Relaxed structures from a DFT study of the aqueous cleavage of the Si-Si bond of Si(OH)F-Si on an edge of a ten-atom cage cut from silicon and capped with H, as on a (100) face (a cluster model of silicon) by water (helped by H3PO4); 3 further explicit waters

They can include metastable forms and fragments. Learned potentials proposed many of the starting structures.

The reactants' complex (1 F, 26 H, 9 O, 1 P and 10 Si atoms, singlet), relaxed in B3LYP-D4 in a continuum of water:
47
pbc="F F F"
O 1.783 0.427 0.452
Si 1.39 -0.201 -1.017
F 2.218 0.651 -2.152
Si -0.901 0.043 -1.485
Si -2.053 -1.225 0.12
Si -1.413 -3.479 -0.042
Si -1.837 -4.288 -2.205
Si -0.619 -3.035 -3.773
Si -1.312 -0.797 -3.637
Si 1.678 -3.202 -3.308
Si 2.118 -2.43 -1.134
Si 0.881 -3.706 0.4
O 0.944 -0.495 2.926
O -0.39 1.655 3.361
P -0.557 2.673 2.188
O -0.714 4.079 2.855
O -1.963 2.362 1.577
O 0.558 2.618 1.187
O 1.458 5.143 3.729
O -2.753 3.77 -0.451
O 2.926 3.874 1.833
H 1.332 1.282 0.726
H -1.279 1.48 -1.413
H -3.52 -1.106 -0.101
H -1.746 -0.724 1.485
H -2.184 -4.282 0.952
H -3.291 -4.188 -2.51
H -1.447 -5.723 -2.288
H -0.88 -3.553 -5.147
H -2.766 -0.708 -3.945
H -0.58 0.028 -4.638
H 2.454 -2.4 -4.294
H 2.109 -4.622 -3.428
H 3.577 -2.501 -0.833
H 1.273 -5.137 0.272
H 1.185 -3.268 1.79
H 1.312 -0.352 2.024
H 0.365 -1.269 2.844
H 0.116 0.783 3.168
H 0.141 4.5 3.236
H -2.244 2.923 0.778
H 1.682 4.841 4.623
H 2.122 4.714 3.127
H -2.611 4.721 -0.315
H -2.238 3.551 -1.245
H 2.127 3.368 1.553
H 3.548 3.204 2.156

The products' complex (1 F, 26 H, 9 O, 1 P and 10 Si atoms, singlet), relaxed in B3LYP-D4 in a continuum of water:
47
pbc="F F F"
O -1.359 -2.166 -1.251
Si -0.816 -2.379 0.275
F -1.281 -3.872 0.74
Si -1.905 -0.901 1.731
Si -2.919 0.942 0.664
Si -1.753 2.983 0.686
Si -0.971 3.375 2.866
Si 0.545 1.689 3.476
Si -0.643 -0.33 3.633
Si 2.326 1.626 1.95
Si 1.575 1.409 -0.261
Si 0.073 3.123 -0.782
O 2.455 -2.535 2.281
O -1.246 0.047 -2.673
P -0.285 -0.094 -3.911
O 1.19 0.003 -3.408
O -0.519 1.239 -4.726
O -0.57 -1.273 -4.768
O -0.687 -3.597 -3.317
O 0.812 -2.409 0.224
O 2.167 -1.977 -2.119
H -1.087 -2.798 -1.997
H -3.046 -1.725 2.23
H -4.172 1.188 1.434
H -3.318 0.561 -0.717
H -2.745 4.041 0.33
H -2.112 3.387 3.822
H -0.305 4.706 2.929
H 1.091 1.983 4.834
H 0.262 -1.456 3.991
H -1.619 -0.173 4.749
H 3.238 0.496 2.291
H 3.107 2.887 2.091
H 2.739 1.374 -1.186
H -0.375 3.043 -2.198
H 0.72 4.451 -0.584
H 2.934 -1.699 2.398
H 1.399 -2.444 1.036
H -1.31 -0.765 -2.084
H 1.564 -0.794 -2.875
H -0.373 2.067 -4.235
H 1.981 -2.662 3.119
H 0.211 -3.954 -3.236
H 0.835 0.133 -0.364
H -0.605 -2.833 -3.939
H 3.091 -1.794 -1.889
H 1.707 -2.126 -1.257

An intermediate (1 F, 26 H, 9 O, 1 P and 10 Si atoms, singlet), relaxed in B3LYP-D4 in a continuum of water:
47
pbc="F F F"
O 1.672 -1.377 0.115
Si 0.397 -0.325 0.643
F 0.972 -0.639 2.291
Si -1.744 -1.127 1.23
Si -3.401 0.094 0.098
Si -3.156 2.39 0.55
Si -3.38 2.735 2.861
Si -1.709 1.537 3.995
Si -2.03 -0.745 3.527
Si 0.37 2.387 3.296
Si 0.652 1.995 1
Si -1.043 3.165 -0.131
O 4.419 -2.501 -2.79
O 1.374 -3.413 -1.583
P 0.686 -3.088 -2.966
O -0.537 -2.155 -2.668
O 1.729 -2.239 -3.813
O 0.326 -4.326 -3.682
O 0.019 -0.159 -1.158
O 3.653 -0.521 -1.383
O 1.869 0.296 -3.021
H 2.106 -1.779 0.887
H -1.913 -2.578 0.914
H -3.292 -0.125 -1.374
H -4.767 -0.333 0.512
H -4.215 3.152 -0.177
H -3.268 4.19 3.164
H -4.729 2.286 3.307
H -1.867 1.769 5.463
H -3.414 -1.092 3.964
H -1.097 -1.578 4.335
H 0.37 3.85 3.593
H 1.475 1.783 4.089
H 1.98 2.502 0.537
H -0.956 4.632 0.117
H -0.908 2.953 -1.603
H 3.584 -2.641 -3.282
H 4.57 -3.326 -2.301
H 1.488 -2.641 -0.953
H -0.346 -1.363 -2.041
H 1.77 -1.257 -3.605
H -0.683 0.475 -1.363
H 1.138 0.282 -2.34
H 2.946 -0.854 -0.739
H 4.025 -1.35 -1.879
H 1.768 1.097 -3.556
H 3.097 -0.036 -2.083

An intermediate (1 F, 26 H, 9 O, 1 P and 10 Si atoms, singlet), relaxed in B3LYP-D4 in a continuum of water:
47
pbc="F F F"
O -1.333 -1.907 -0.836
Si -0.526 -1.925 0.598
F -0.551 -3.471 1.09
Si -1.664 -0.57 2.116
Si -2.651 1.285 1.052
Si -1.409 3.276 1.089
Si -0.758 3.621 3.317
Si 0.787 1.958 3.912
Si -0.346 -0.094 4.005
Si 2.583 1.968 2.398
Si 1.992 1.553 0.161
Si 0.506 3.324 -0.27
O -1.567 -4.086 -2.389
O -1.065 0.158 -2.397
P 0.15 0.059 -3.376
O 1.454 -0.144 -2.529
O 0.183 1.47 -4.081
O 0.074 -1.001 -4.416
O 0.666 -3.367 -3.575
O 1.076 -1.639 0.399
O 2.292 -3.099 -1.643
H -1.432 -2.729 -1.39
H -2.789 -1.452 2.552
H -3.915 1.544 1.802
H -3.039 0.893 -0.329
H -2.364 4.356 0.693
H -1.94 3.593 4.226
H -0.123 4.963 3.456
H 1.283 2.223 5.297
H 0.606 -1.222 4.208
H -1.266 -0.077 5.178
H 3.553 0.942 2.894
H 3.265 3.282 2.626
H 3.235 2.126 -0.493
H 0.026 3.28 -1.69
H 1.045 4.711 -0.102
H -1.554 -4.941 -1.927
H -2.362 -4.101 -2.948
H -1.206 -0.644 -1.797
H 1.502 0.269 -1.605
H 0.182 2.241 -3.481
H -0.192 -3.712 -3.175
H 1.334 -3.253 -2.786
H 1.378 -0.687 0.276
H 0.454 -2.439 -3.947
H 2.531 -3.958 -1.261
H 1.898 -2.58 -0.901
